First-principles data

Zn2In3, (100) thin film, around 11 Å in thickness
functional: r²SCAN
E_vac − EF: 4.17 eV

Ta2NbAsP2, (010) thin film, ~15 Å slab cut parallel to {10-10} of the hexagonal parent structure, with W occupying the outermost Ta sites
functional: GGA-PBEsol
E_vac − EF: 4.57 eV

(100)-oriented LaPdGa2Si surface in Imm2, 4.2 Å slab
functional: r²SCAN
surface energy: 1.22 J m⁻²

Mg3MnN3 in Cmcm
functional: BEEF-vdW
largest local spin magnetic moment μ_spin: 1.768 Bohr magnetons

CaMg8Cu4 in C2/m, neutral Mg monovacancy (12-fold site), 26 atoms per supercell, pure elements as reference
functional: TM
remark: doubtful: it includes the strain energy of another functional's geometry
defect formation enthalpy ΔHf: 1.18 eV

SrCu2O3 in Pmmn, As on the O site (6-fold site), sublattice concentration 1/24
functional: MACE-MPA-0 (machine-learned potential)
ΔE_sub: 5.13 eV

Ga2SeS in Pm, two-dimensional (2D) nanosheet, 2 layers thick
functional: r2SCAN+rVV10
calculated direct band gap: 2.224 eV

Cr3Al4 in I4/mmm, neutral Al monovacancy (next to 8 Al and 6 Cr), 35 atoms/cell
functional: PBEsol+SOC
remark: doubtful
magnitude of the largest atomic orbital magnetic moment: 0.006 Bohr magnetons

PdAu6In2 in C2/m
functional: GGA-PBEsol
incompressibility: 150 GPa

Mg6LaCu2 in P4/mmm
functional: GGA-PBEsol
remark: doubtful: the k-mesh, or the interpolation on it, may be too coarse
near-Fermi-level density of states (DOS, window half-width ≈ 0.4 eV): 0.570 states/eV per atom

Rb2CaZn2Se4 in C2/m
functional: SevenNet-l3i5 (machine-learned potential)
E_form: -1.19 eV per atom

Nb4VGa3 in I4/mcm
functional: MACE-MPA-0 (machine-learned potential)
lowest zone-center optical phonon frequency (negative if imaginary): 86.72 1/cm

(11-20)-oriented HgBiAs surface in R3m, 8.0 Å slab
functional: PET-OMAD-S (machine-learned potential)
surface energy: 0.29 J m⁻²

HfNbMn2 in Fm-3m
functional: GGA-PBEsol
near-Fermi-level density of states (DOS, window half-width ≈ 0.2 eV): 0.825 states/eV per atom
average Fermi velocity: 3.817 10⁵ m/s
spin polarization near the Fermi level: -13.79 %
Hill shear modulus: 78.12 GPa
aggregate Young's modulus Y (VRH): 208.0 GPa
elastic stiffness c11: 381.9 GPa

(100)-oriented Zn3STe2 surface in Imm2, 12.4 Å slab
functional: HISS
valence band maximum below the vacuum level: 6.30 eV

(100)-oriented YCuBi2 surface in P4/nmm, 6.7 Å slab
functional: GGA-PBEsol
near-Fermi-level density of states (DOS, window half-width ≈ 0.2 eV): 0.464 states/eV per atom

(100)-oriented Cd6S5Te surface in C2, 6.3 Å slab
functional: r²SCAN
calculated bandgap: 1.90 eV

(010)-oriented Zr3Ti2N5 surface in Immm, 8.9 Å slab
functional: GGA-PBEsol
E_vac − EF: 2.41 eV

CrGaSe3 in Cmc21, two-dimensional (2D) nanosheet, 1 ML
functional: rVV10
largest local spin magnetic moment μ_spin: 2.931 Bohr magnetons

Fe2RhAu in I4/mmm, (100) surface, 3.8 Å film
functional: GGA-PBEsol
E_vac − EF: 4.81 eV

YRuGa in P-6m2, neutral Ru monovacancy, 36 atoms/cell
functional: rev-vdW-DF2
near-Fermi-level density of states (DOS, window half-width ≈ 0.4 eV): 0.759 states/eV per atom

blue gold (AuIn2), (311) surface plane, 5.9 Å slab
functional: r²SCAN
calculated bandgap: 0.00 eV
observed: bulk AuIn2 (Fm-3m): band gap 0 eV (a metal, no gap)

wurtzite MgSe in P63mc, Sb on the Se site, sublattice concentration 1/24
functional: DSH
calculated E_LUMO − E_HOMO: 1.992 eV
total spin magnetic moment of the cell: 1 Bohr magnetons
largest local spin magnetic moment μ_spin: 0.468 Bohr magnetons

La3BiO in R-3m, B substituting for O, 1 in 7
functional: GGA-PBEsol
near-Fermi-level density of states (DOS, window half-width ≈ 0.4 eV): 0.962 states/eV per atom